formula & system & method & deformation energy of the sheet [eV] \\
\hline
single Ti atom on free-standing ML 1H-TaS$_2$ with one empty S column & TS for passing through the sheet & rev-vdW-DF2 & 2.14 \\
single K atom on free-standing ML 1H-NbS$_2$ with one empty S column & TS for passing through the sheet & rev-vdW-DF2 & 2.59 \\